Task: estimate the DFT-r2SCAN result for Ga1 Pd2 (Pnma).
Answer: electron-phonon resistivity at 300 K 17.2 μΩ cm